Computed values

Crystal  Symmetry  System  Theory  Remark  Result
wurtzite Al0.75Sc0.25N with Y on 8.33% of the cation sites  -  (0001) film at +1% biaxial strain, one quasi-random Al32Sc12Y4N48 cell  r2SCAN+rVV10  not checked against measurements  a 3.317 angstrom; c lattice parameter 4.973 angstrom
H-terminated Si(110) (one H per surface Si atom)  -  etch step (*Si)(*SiH)2Si(OH) + H2O(g) + H2O(g) → (*Si)(*SiH)Si(OH)2 + *SiH2 + H2O(g) (H2O breaking the Si-Si chain bond, with a second H2O as the proton's relay), 1.25 nm² surface cell  RPBE//r2SCAN+rVV10  not checked against measurements  ΔE_ads of the co-adsorbed reactant pair (negative if favorable) -0.35 eV; reaction energy ΔE_r (free reactants → free products) 0.84 eV; reaction energy ΔE_r (free reactants to adsorbed products, desorption excluded) 0.84 eV; energy required to desorb the volatile reaction product 0.00 eV
H interstitial near the amorphous Al₂O₃/amorphous InGaZnO₄ interface  -  amorphous Al₂O₃ layer, 0.1 Å away from interface 2, bonded to 1 oxygen when the charge is +1 and to 1 gallium when it is -1  DFT (r2SCAN)  one site in one model; one charge is only metastable; its depth differs with its charge; the same calculation in HSE06 missed its lab check  ε(+1/-1) − E_VBM, a-InGaZnO₄ 3.11 eV
4H-SiC  -  Ti-on-Si substitution paired with a vacant C site (Ti_Si–Va_C), 4H polytype, charge -1, spin 1/2, on the hexagonal site of C and the quasi-cubic site of Si, about Cs symmetry, nucleus: Ti with 3 C at 2.07 to 2.19 Å and 1 Si at 2.63 Å, part of the defect and with the most spin  hybrid DFT (HSE06)  transition-metal guests' couplings missed their lab check; the orbital term is left out, and may be large  anisotropic HFCC b(⁴⁷Ti) in A∥ = A_iso + 2b -8.59 MHz
β-Si₃N₄  -  P-on-Si substitution paired with interstitial H (P_Si–Hᵢ), total magnetic moment 1 μB for q = -1 and 0 μB for q = -2  HISS  it has rearranged away from the named sites; one charge is never the lowest (negative U)  configuration coordinate displacement ΔQ for the -1/-2 transition 2.11 amu^½ Å; peak atomic displacement for the -1/-2 charge-state pair 0.25 angstrom
IrAl  Pm-3m  Co on Ir's site at the antiphase boundary on (110), with a shift of 1/2[1-11], after sliding sideways from the ideal structure  DFT (r2SCAN)  -  μ(Co) at the nearest site to the fault plane 1.08 μB; magnetic moment of Co far from the fault 1.37 μB
gas-phase dissociative ionization e⁻ + ZrCl4(PMe3) → ZrCl4⁺ + PMe3 + 2 e⁻  -  -  PBE0-D3(BJ)//ωB97X-D3(BJ)  not checked against measurements  0 K thermochemical threshold energy 12.22 eV
Mo(110) (clean surface)  -  reaction MoO2Cl2 → MoO2Cl* + Cl* at a full inhibitor layer of bis(dimethylamino)dimethylsilane (bound by SiMe2(NMe2)2 → SiC6H17N2* + ½ H2; 2.0 per nm²), 1.54 nm² supercell  rev-vdW-DF2//r2SCAN+rVV10  not checked against measurements; the inhibitors move aside, over an unknown barrier  energy of the adsorbed products relative to the separated reactants -4.38 eV
gaseous Y(MeCp)2⁻  -  singlet, anion of: bis(methylcyclopentadienyl)yttrium  PBE0-D3(BJ)//ωB97X-D3(BJ)  -  electronic energy difference (triplet minus singlet) 0.03 eV
alpha-Al₂O₃  -  interstitial Zn (Znᵢ)  r2SCAN with HSE06 band edges  a lower state may be missing; a further charge may be stable  most positive stable charge state 2 e; minimum stable charge q_min -2 e
one Au atom on unsupported 1T-PtSe₂ monolayer with one missing Pt atom  -  -  r2SCAN+rVV10  not checked against measurements; a trap on the path costs more to leave; leaving the opening costs more; this method shows no barrier at that structure  activation energy for passing through the sheet from above, starting from the landing site -0.02 eV
gaseous SbCl2(SH)  -  name: dichloro(sulfanyl)antimony  binary-encounter-Bethe (BEB) theory on Hartree-Fock orbitals with an ωB97M-V threshold  not checked against measurements  total ionization cross section at an incident electron energy of 12 eV 0.505 Å²; total ionization cross section at an incident electron energy of 15 eV 2.30 Å²; total ionization cross section at an incident electron energy of 20 eV 5.89 Å²; total ionization cross section at an incident electron energy of 30 eV 10.4 Å²; total ionization cross section at an incident electron energy of 50 eV 13.6 Å²; total ionization cross section at an incident electron energy of 70 eV 14.0 Å²
Mg-doped wurtzite BeO with Mg on 41.7% of cation sites  -  zero pressure, one Be₂₈Mg₂₀O₄₈ SQS, single-domain state  DFT (r2SCAN)  not checked against measurements  piezoelectric stress coefficient e33 2.03 C/m2; piezoelectric stress coefficient e31 -0.16 C/m2; piezoelectric stress coefficient e15 -0.05 C/m2; e31,f piezoelectric coefficient of a substrate-clamped film -1.16 C/m2
gaseous Nb(NH2)5  -  name: pentaamidoniobium  PBE0-D3(BJ)//ωB97X-D3(BJ)  not checked against measurements  VIE 8.13 eV; adiabatic ionization potential 7.39 eV; AEA 0.56 eV; anion vertical detachment energy 1.13 eV
β-Ga₂O₃  -  vacant Ga site paired with a vacant O site (Va_Ga–Va_O), charge-state-specific ground-state geometry  hybrid DFT (HSE06)  not checked against measurements  relaxation volume in charge state 0 -3.6 Å^3
Si-terminated hexagonal MoSi₂(10-11) with adsorbed CH₃NCH₂  -  -  detailed balance with unit sticking on RPBE//rev-vdW-DF2  the same calculation in rev-vdW-DF2 missed its lab check on binding energies  log10 of the thermal desorption rate constant k_des in s⁻¹ at 200 °C 9.3; log10 of the thermal desorption rate constant k_des in s⁻¹ at 300 °C 10.8; log10 of the thermal desorption rate constant k_des in s⁻¹ at 400 °C 11.9
gaseous SnMe3(OSiH3)  -  name: trimethyl(siloxo)tin  ωB97X-D3(BJ)  -  zero point energy (ZPE) 3.760 eV
orthorhombic SrLiGe₂  No. 62  structure optimized with r2SCAN, axes chosen so that c > a > b  LAK  -  Sharvin conductance per unit area through the (001) plane 0.103 ×10¹⁵ S/m²; Sharvin conductance per unit area through the (100) plane 0.280 ×10¹⁵ S/m²; Sharvin conductance per unit area through the (010) plane 0.309 ×10¹⁵ S/m²; Sharvin conductance per unit area through the (110) plane 0.282 ×10¹⁵ S/m²; Sharvin conductance per unit area through the (101) plane 0.244 ×10¹⁵ S/m²; Sharvin conductance per unit area through the (011) plane 0.290 ×10¹⁵ S/m²
YAG (Al₅Y₃O₁₂)  -  Sn-on-Y substitution (Sn_Y), optimal growth conditions for doping, Sn at 0 eV and Y at -5.87 eV on a chemical-potential scale where the pure elements are 0  r2SCAN with HSE06 band edges  not checked against measurements  E_f(q = +1, E_F = E_VBM) -2.30 eV; E_f(q = 0, E_F = E_VBM) 1.75 eV; E_f(q = -1, E_F = E_VBM) 5.66 eV; energy of defect formation with the Fermi level at the gap centre 0.83 eV
free-standing (101) slab of tetragonal (P42/nmc) HfO₂ with 5 cation layers  -  Miller indices referred to a 3.6 × 3.6 × 5.2 Å cell, NH substituted for O, 2 per 45 Å² surface cell on each side  r2SCAN+rVV10  not checked against measurements; it may have no barrier to the lower form; only metastable  average bond length in cation layer 1 from the surface (averaged over both surfaces) 2.178 angstrom; average bond length in cation layer 2 from the surface (averaged over both surfaces) 2.150 angstrom; average bond length in cation layer 3 from the surface (averaged over both surfaces) 2.150 angstrom
aqueous-phase rupture of the Si–O linkage in SiF₃-OGe(OH)₃, a cluster mimicking the oxide on SiGe, by the OH⁻ anion  -  1 M etchant, 3 more waters treated explicitly, associative channel  ωB97M-V/SMD//B3LYP-D4  this method missed its lab check  electronic energy change on forming the reactant complex from the isolated reactants -102.0 kJ mol⁻¹; electronic energy of the first transition structure (Si–O formation accompanied by H transfer) measured from the reactants at infinite separation -93.6 kJ mol⁻¹; E_el(INT1, adduct) − E_el(separated reactants) -179.2 kJ mol⁻¹; ΔE_el(TS2, Si–O formation) vs. separated reactants -139.1 kJ mol⁻¹; electronic energy of the second intermediate (adduct) relative to the isolated reactants -148.7 kJ mol⁻¹; E_rel of TS3 (3 H transfers, electronic energy, zero at isolated reactants) -107.9 kJ mol⁻¹
(101) surface of α-cristobalite SiO₂ with a single-silanol density of 4.9 nm⁻²  -  F atom (bonded to Al) of intact adsorbed AlF3, surface coverage 0.61 nm⁻²  PBEsol ΔSCF on r2SCAN+rVV10 geometries  not checked against measurements  chemical shift ΔE_b of the fluorine 1s binding energy relative to fluorine bonded to aluminum in AlF₃ vapour -2.05 eV
Ru(0001) (clean surface)  -  reaction Ru(tmm)(CO)3 → Ru(tmm)(CO)2* + CO* (Ru(tmm)(CO)3 = tricarbonyl(trimethylenemethane)ruthenium) at a full inhibitor layer of butanal (bound by butanal → C4H7O* + ½ H2; 3.8 per nm²), 1.57 nm² supercell  r2SCAN+rVV10  not checked against measurements; the inhibitors move aside, over an unknown barrier; the top may be a constrained point on the way into the layer  E_TS relative to the separated reactants 1.50 eV; transition-state energy difference between the inhibited and uninhibited surfaces (inhibited − uninhibited, each at its best site) 5.44 eV
Cu(111) (clean surface)  -  reaction [C4H9S]* + MoO2Cl2 → Cl* + [C4H9S]MoO2Cl at a full inhibitor layer of butanethiol (bound by BuSH → C4H9S* + ½ H2; 6.1 per nm²), less one molecule per cell,, 1.48 nm² supercell  r2SCAN+rVV10  not checked against measurements; the top may be a constrained point on the way into the layer  E_TS relative to the separated reactants -0.72 eV
monoclinic (P21/c) HfO2 with Si on 3.12% of the cation sites and uncompensated vacancies on 3.12% of the O sites  -  stress-free, one quasi-random Hf31SiO62 cell  hybrid DFT (HSE06)  not checked against measurements  mean static dielectric constant at fixed strain 17.8; one third of the trace of the optical dielectric tensor 4.53; smallest principal component of the clamped static dielectric tensor 14.5; intermediate principal component of the static permittivity tensor (clamped) 17.5; largest principal static ε_r at constant strain 21.4
reaction MoBr₄* + SiCl₃* → MoBr₃* + SiBrCl₃* on the Si-terminated Mo₃Si(110) surface  -  -  harmonic transition-state theory on rev-vdW-DF2  this method missed its lab check on barriers; an adsorbed state has a lower form, perhaps behind a barrier; a lower minimum than the products' lies just after the saddle  log10 of the reverse rate constant in s⁻¹ at 300 °C, per site at unit coverages 10.9
aqueous [PtCl4]²⁻  -  square planar, singlet  B3LYP-D4/C-PCM with no outer waters  -  zero-point energy 10.9 kJ mol⁻¹; harmonic wavenumber of the symmetric Pt–ligand stretch 303 1/cm; co-ordination number of the platinum centre 4
amorphous oxide with a metal composition of In:Ga:Zn = 4:2:3  -  Ga atom (neighbours O at 1.81, 1.86 and 1.92 Å; nearest metal In at 2.92 Å; 1.68 Å from the defect) with the most spin in its sphere at an O vacancy (charge +1; the missing O was bonded to 1 In, 1 Ga and 1 Zn; nearest metals Ga at 1.7 Å, Zn at 1.9 Å, In at 2.1 Å, In at 3.2 Å and Ga at 3.3 Å)  HSE06 on r2SCAN geometries  a learned potential made the glass; this form is never the stable one in HSE06  atomic s spin population ρ_s in the PAW sphere 0.118 electrons; p-orbital spin population in the atom's PAW sphere 0.116 electrons; l = 2 spin population in the atom's PAW augmentation sphere 0.005 electrons
free-standing 2H-MoS₂ monolayer with Ge at the S site  -  -  r2SCAN+rVV10 with spin–orbit coupling  such values missed their lab check  (+/0) donor level above the valence band -0.07 eV; (+/0) donor level below the conduction band 1.80 eV; ε(+1/0) vs. vacuum -6.19 eV; (0/-) acceptor level above the valence band 1.02 eV; (0/-) acceptor level below the conduction band 0.71 eV; ε(0/-1) vs. vacuum -5.11 eV
SiH3(NMe2) adsorbed on hydroxylated hexagonal La2O3(0001), with 10.0 OH per nm²  -  molecular adsorbate, areal density 0.83 nm⁻²  r2SCAN+rVV10  not checked against measurements; one of several forms of this termination; the surface is metastable, as it has a lower form  E_ad (negative values indicate attraction to the surface) -0.97 eV
monoclinic ZnGaInO₄  No. 10  Li-on-Zn substitution (Li_Zn), cation-ordered supercell, global-minimum configuration found per charge state  HSEsol  not checked against measurements  ΔV_rel (q = -1, E_F = E_V) -3.3 Å^3; charge-state -1 relaxation volume, Fermi level pinned to the conduction band edge -7.0 Å^3; sensitivity of the defect formation energy to biaxial tensile strain in the (001) plane, charge state -1, electron chemical potential at the VBM -53 meV/%; slope of defect formation energy vs. tensile strain, uniaxial stress along [100], charge -1, Fermi level at the valence band edge -10 meV/%
tungsten-doped monoclinic HfO₂, S.G. P21/c, cation-site fractions 12.5% W and 6.25% compensating vacancies  -  fully relaxed, single Hf₂₆W₄O₆₄ SQS  hybrid DFT (HSE06)  not checked against measurements  shortest axis of the pseudocubic unit cell 5.121 angstrom; b_pc (a_pc ≤ b_pc ≤ c_pc) 5.146 angstrom; length of the longest pseudocubic cell edge 5.318 angstrom